DFT results

Task: estimate the HSE06 ΔSCF on r²SCAN+rVV10 geometries result for a surface Ga atom (bonded to 3 As, and to N of the adsorbate; 0.2 Å below the adsorbate-free surface's top heavy atom) beside intact adsorbed SiMe3(NMe2) on clean (110) surface of GaAs (coverage 0.74 per nm²) (remark: its lab check passed, but had no case like this).
Answer: Ga 2p3/2 chemical shift referenced to the substrate's own Ga 2p3/2 line 0.13 eV